Cs4Tl2Rh2BrCl11 in Pm, middle pair | TM | theoretical largest energy gap near the Fermi level: 1.702 eV | theoretical energy gap between occupied and unoccupied states: 1.702 eV
TiSn4S9Se in Cm, sheet, 2 layers | HSE06+D3(BJ) | E_vac − E_CBM: 5.56 eV